1. ordered W0.625Mo0.375 in Pmm2, No. 25, neutral Mo vacancy (V_{Mo}) (next to 2 Mo and 6 W), 32-atom cell: HSEsol electronic DOS in a window of about ±0.4 eV centered on the Fermi energy 0.388 states/eV per atom
2. LaIrAl in P-62m, No. 189, Ga substitutional on Al (Ga_{Al}), 11.1% Ga: PBEsol electronic DOS in a window of about ±0.4 eV centered on the Fermi energy 0.694 states/eV per atom
3. NbMoSi2C4 in P3m1, No. 156, Al substitutional on Mo (Al_{Mo}), 1 in 4: r²SCAN+SOC electronic DOS in a window of about ±0.4 eV centered on the Fermi energy 0.399 states/eV per atom
4. BaNbAs in P4/nmm, No. 129, neutral Ba interstitial (Ba_{i}), 48-atom cell: r2SCAN electronic DOS in a window of about ±0.4 eV centered on the Fermi energy 0.469 states/eV per atom
5. EuCu2Al in C2/m: r2SCAN electronic DOS in a window of about ±0.4 eV centered on the Fermi energy 1.527 states/eV per atom, DOS spin polarization near E_F 71.86 %, largest local spin magnetic moment μ_spin 6.828 μB
6. anti-CdI2-type Ti2O in P-3m1, W substituting for Ti, 1 in 18: PBEsol electronic DOS in a window of about ±0.4 eV centered on the Fermi energy 0.475 states/eV per atom
7. Zr8C4N3O in R-3m, No. 166, neutral C vacancy (V_{C}) (site 2 of 2), 32-atom cell: r2SCAN electronic DOS in a window of about ±0.4 eV centered on the Fermi energy 0.279 states/eV per atom
8. La3Al2 in P4/mbm, No. 127, Ca substitutional on La (Ca_{La}) (6-fold site), 1 in 18: SCAN+rVV10 electronic DOS in a window of about ±0.4 eV centered on the Fermi energy 1.111 states/eV per atom